We ran optB86b-vdW on a two-dimensional (2D) nanosheet of Sn<sub>3</sub>PbO<sub>4</sub> (uniaxial ΔL/L<sub>0</sub> = +0.8% along the in-plane direction orthogonal to a shortest lattice vector) (remark: doubtful) and found that its ionization potential (IP) is 5.55 eV.
We ran PBEsol on Sr<sub>2</sub>TiPbO<sub>6</sub> [P4/mmm] and found that its volumetric mass density is 6.481 g cm⁻³, its nearest-neighbor distance averaged over all atoms is 2.140 Å, its cell parameter a is 4.078 Å, its lattice constant c is 8.109 Å and its mean bond length between the Pb site and its 6 nearest neighbours is 2.082 Å.
When Sn<sub>4</sub>S<sub>7</sub>Se [R3m] is calculated with PET-MAD-S 1.6 (machine-learned potential), the G<sub>VRH</sub> is 27.74 GPa, the VRH Young's modulus is 69.22 GPa, the elastic stiffness constant C<sub>11</sub> is 86.45 GPa, the elastic stiffness constant C<sub>12</sub> is 26.60 GPa, the elastic stiffness constant C<sub>13</sub> is 22.20 GPa and the elastic stiffness constant C<sub>33</sub> is 96.67 GPa.
When ZnCdO<sub>2</sub> [P4/mmm] ((100)-plane biaxial strain: +2.4%) is calculated with rev-vdW-DF2+U, the cell volume per atom is 11.9 Å^3/atom.
We ran PBEsol on hexagonal WC and found that its softest optical mode frequency at q = 0 (negative if unstable) is 590.2 cm⁻¹.
We ran r2SCAN+rVV10 on BaPbHf<sub>2</sub>O<sub>6</sub> [Pmm2] and found that its calculated smallest valence-to-conduction band gap at the same k-point is 4.153 eV.
When Zr<sub>2</sub>CN [P4/mmm] (-1.5% axial strain in the [001] direction) is calculated with PBE, the softest optical mode frequency at q = 0 (negative if unstable) is 215.5 cm⁻¹.
We ran PBE on SnWO<sub>5</sub> [Pmc2<sub>1</sub>] ((100)-plane biaxial strain: +0.8%) and found that its cell volume per atom is 18.4 Å^3/atom.